At the r²SCAN level, the (001) surface of strontium gehlenite (Sr2Al2SiO7) shows a specific surface energy of 1.30 J/m². At the GGA-PBEsol level, the (100) surface of CdO (Fm-3m) shows a specific surface energy of 0.69 J/m². As measured, CdO (Fm-3m) has a mean surface energy of 0.5 J/m² (rough surface enthalpy from heat of dissolution of powder, heat of solution calorimetry). According to r²SCAN, the (21-30) surface of hexagonal Hf6CoSb2 (P-62m, hexagonal) (NSP calculation) has a specific surface energy of 1.75 J/m². At the r²SCAN level, the (11-2) surface of monoclinic LaYScAlO6 (P21, monoclinic) shows a specific surface energy of 1.37 J/m².